First-principles data

1. amorphous indium gallium zinc oxide with an atomic ratio of In:Ga:Zn = 1:3:6, O atom (bonded to 2 Ga and 1 Zn; 2.63 Å from the defect) at an O vacancy holding one H (charge -1; as H on metal; the missing O was bonded to 1 Ga and 3 Zn; nearest metals Zn at 1.5 Å, Ga at 1.7 Å, Zn at 2.0 Å, Zn at 2.3 Å and Ga at 3.5 Å): HSE06 on r2SCAN geometries (remark: such values missed their lab check; a learned potential made the glass; metals trap two of the electrons, and in HSE06 such forms are almost never as stable as charge +1) oxygen-17 quadrupolar coupling C_Q 5.87 MHz
2. Ga-Zn-O in the amorphous phase (Ga:Zn at. ratio 1:2), Zn atom (bonded to 4 O; 2.59 Å from the defect) at interstitial H (charge -1; as a hydroxyl; nearest metals Ga at 2.5 Å, Zn at 2.6 Å, Ga at 2.7 Å, Zn at 2.7 Å and Zn at 2.7 Å): LAK on r2SCAN geometries (remark: such values missed their lab check; a learned potential made the glass; metals trap two of the electrons, and in HSE06 such forms are almost never as stable as charge +1) ⁶⁷Zn quadrupolar coupling constant C_Q -17.8 MHz
3. CaNiIn4 (Cmcm), (010) top surface, current along [100], single crystal with fully diffuse surfaces: r2SCAN + a Boltzmann size-effect model (remark: not checked against measurements; its bulk resistivity comes from a calculation that missed its lab check) ρ_film (5 nm, 295 K) 18.8 μΩ cm, ρ_film (10 nm, 295 K) 14.2 μΩ cm, ρ_film (20 nm, 295 K) 11.8 μΩ cm
4. bare GaN(10-10), etch step (*N)2(*NH)GaF → the surface without it + GaF(g) (GaF leaving; once the site has reacted with 1 HF), 0.99 nm² cell: r2SCAN+rVV10 (remark: it's only for a move to another site; the saddle may be that of another motion) ZPE correction to the activation barrier -0.07 eV